Formula; Symmetry; Theory; Result
Ni2CuTeO6; P1; DFT-r2SCAN; formation energy -1.0 eV/atom
CdZn3S4; P-43m; DFT-r2SCAN; "density 4.33 g/cc; energy relative to competing phases 18 meV per atom; atomization energy per atom 3.08 eV/atom"
BaLiSb; Amm2; HSEsol; formation energy -1.1 eV/atom
Bi2SnZr5; C2/c; DFT-PBE; total magnetic moment per atom 0.0 Bohr magnetons per atom